HSE06+rVV10 on r2SCAN+rVV10 geometries run on single Na adatom on freestanding single-layer h-BN with an B-centred tetravacancy (central B and its three neighbours removed), adatom binding site, substrate supercell of 68 atoms finished: highest filled level relative to the vacuum (on the atom's side) = -2.69 eV, lowest empty level relative to the vacuum (on the atom's side) = -1.87 eV